According to r²SCAN, potassium substituting for aluminum (K$_\text{Al}$) in monoclinic ordered Ga$_{0.125}$Al$_{0.875}$N (No. 8) (an ordered alloy, on the 2a site with 4 N neighbours at a mean 1.90 Å) (remark: a lower state may be missing) has a number of unpaired electrons (q = -1) of 1 and a number of unpaired electrons (q = -2) of 0.0. According to r²SCAN+rVV10, boron in an interstitial position (B$_\text{i}$) in triclinic ordered GeSe$_{0.25}$S$_{0.75}$ (No. 2) (an ordered alloy) (remark: the spin is unsure; a lower state may be missing) has a number of unpaired electrons (q = +3) of 0.0, a number of unpaired electrons (q = +2) of 1, a number of unpaired electrons (q = +1) of 0.0, a number of unpaired electrons (q = -1) of 0.0, a number of unpaired electrons (q = -2) of 1 and a number of unpaired electrons (q = -3) of 0.0. At the r²SCAN+rVV10 level, Ni on Cd's site in wurtzite CdSe (P63mc) shows a number of unpaired electrons (q = +1) of 3, a number of unpaired electrons (q = 0) of 2, a Ni local moment for q = +1 (PAW sphere) of 1.48 μ_B and a Ni local moment for q = 0 (PAW sphere) of 1.44 μ_B.